According to optB88-vdW, the point defect Hg$_{\mathrm{In}}$ in PdAu$_{3}$In (C2/c) (1 in every 6 substituted) (remark: doubtful: it includes the strain energy of another functional's geometry) has a substitution energy of 0.18 eV.
At the GGA-PBEsol level, the point defect Ag$_{\mathrm{Au}}$ in LaYAuZn (F$\bar{4}$3m) (1 in every 8 substituted) shows a substitution energy of 0.99 eV.
At the rVV10 level, the point defect Te$_{\mathrm{I}}$ in ZrIBr$_{2}$ (Ama2) (1 in every 8 substituted) shows a substitution energy of 0.64 eV.
At the r²SCAN+rVV10 level, Na substituting for Ag (site 2 of 2) in Ag3AsS4 (Pmn21) (1 in 12) shows a substitution energy of -1.82 eV.
According to GGA-PBEsol, the point defect Zn$_{\mathrm{Ni}}$ (site 3 of 4) in Sc$_{2}$Ni$_{9}$Ga (P4/mmm) (1 in every 36 substituted) has a substitution energy of -0.26 eV.
According to BEEF-vdW, Se substituting for P in Ba5Bi2P (P-1) (1 in 4) (remark: doubtful: it includes the strain energy of another functional's geometry) has a substitution energy of -1.37 eV.
According to r²SCAN+D3(BJ)-ATM, the point defect Y$_{\mathrm{La}}$ in Ba$_{3}$Mg$_{4}$La (P4/mmm) (1 in every 4 substituted) has a substitution energy of 0.02 eV.
At the vdW-DF-cx level, the point defect Pd$_{\mathrm{Cu}}$ in AuCu$_{2}$InSn$_{4}$ (P$\bar{3}$m1) (1 in every 8 substituted) (remark: doubtful: it includes the strain energy of another functional's geometry) shows a substitution energy of -1.08 eV.
According to r²SCAN, the point defect Te$_{\mathrm{Se}}$ (next to 1 Ca and 3 Mo) in Chevrel phase CaMo$_{6}$Se$_{8}$ (1 in every 16 substituted) has a substitution energy of 1.08 eV.
According to MACE-MPA-0 (machine-learned potential), the point defect Pd$_{\mathrm{Be}}$ in wurtzite-derived beryllium silicon nitride (1 in every 8 substituted) has a substitution energy of 6.10 eV.
According to DFT-LDA, the point defect Cd$_{\mathrm{In}}$ in Au$_{2}$In (Cmc2$_{1}$) (1 in every 12 substituted) (remark: doubtful: it includes the strain energy of another functional's geometry) has a substitution energy of 0.11 eV.
At the GGA-PBEsol level, the point defect Si$_{\mathrm{P}}$ in GaAl$_{4}$P$_{4}$As (I$\bar{4}$) (1 in every 16 substituted) shows a substitution energy of 2.45 eV.
At the r²SCAN level, the point defect Ce$_{\mathrm{Nb}}$ in Cu$_{3}$Nb$_{2}$O$_{8}$ (P$\bar{1}$) (1 in every 4 substituted) (remark: not the ground state; doubtful) shows a substitution energy of 0.18 eV.
According to r²SCAN, F substituting for O in PbFCl-type EuOCl (P4/nmm) (1 in 8) has a substitution energy of -2.64 eV.
At the optB88-vdW level, the point defect Mo$_{\mathrm{Si}}$ (site 3 of 3) in 6H-carborundum (1 in every 24 substituted) (remark: doubtful: it includes the strain energy of another functional's geometry) shows a substitution energy of 4.03 eV.
According to r²SCAN, substitutional vanadium on the Ti site (site 2 of 2) in Ti$_{2}$Ir$_{3}$Rh$_{3}$ (P$\bar{6}$m2) (1 in every 6 substituted) has a substitution energy of 0.91 eV.
According to HSE, Rb substituting for Ba (4-fold site) in Ba3YSb3 (C2/c) (1 in 12) has a substitution energy of 2.12 eV.
According to DFT-LDA, the point defect Rh$_{\mathrm{Ti}}$ in hexagonal titanium diboride (1 in every 8 substituted) (remark: doubtful: it includes the strain energy of another functional's geometry) has a substitution energy of 4.23 eV.
According to SevenNet-0 (machine-learned potential), the point defect Nb$_{\mathrm{Cd}}$ in Ag$_{2}$CdSiS$_{4}$ (Pmn2$_{1}$) (1 in every 4 substituted) has a substitution energy of 0.28 eV.
At the DFT-LDA level, the point defect F$_{\mathrm{O}}$ (site 1 of 3) in NaH$_{3}$N$_{2}$C$_{2}$O$_{3}$ (P2$_{1}$/m) (1 in every 12 substituted) (remark: doubtful: it includes the strain energy of another functional's geometry) shows a substitution energy of 0.38 eV.
At the HSE level, the point defect Li$_{\mathrm{Zn}}$ (site 2 of 4) in Cd$_{2}$Zn$_{4}$STe$_{5}$ (P1) (1 in every 8 substituted) (remark: doubtful: it includes the strain energy of another functional's geometry) shows a substitution energy of 0.41 eV.
At the GGA-PBEsol level, Pd substituting for In in rock-salt InAs (Fm-3m) (1 in 16) (remark: doubtful) shows a substitution energy of -0.42 eV.
At the GGA-PBEsol level, Ca substituting for Sr (4-fold site) in SrHfO3 (Cmcm) (1 in 8) shows a substitution energy of 0.12 eV.
According to DFT-LDA, the point defect Ge$_{\mathrm{P}}$ (site 4 of 5) in In$_{5}$GaP$_{5}$As (P3m1) (1 in every 20 substituted) (remark: doubtful: it includes the strain energy of another functional's geometry) has a substitution energy of 1.23 eV.